r2SCAN predicts that orthorhombic CrO₃Y(121) surface has an ionization energy of 5.00 eV.